When Si on In's site next to a vacancy of In in zinc-blende InP (F-43m) is calculated with HSE (remark: Si_In–v_In(+1) can rearrange into a lower defect; the host may rearrange around Si_In–v_In(+1); Si_In–v_In can rearrange into a lower defect; v_In(0) can rearrange into a lower defect; the host may rearrange around v_In(0); v_In can rearrange into a lower defect), the E_bind for Si(In)^{+} + V(In)^{0} → (Si(In)–V(In))^{+} (energy cost of separating the pair) is 0.07 eV.
When N on O's site in LaV2O6(IO3) (Pbcm) (site 4d at 0.46 0.78 0.25, in equilibrium with the phases into which the crystal would decompose) is calculated with r2SCAN with HSE06 band edges (remark: further charges may be stable), the midgap formation energy is 5.37 eV.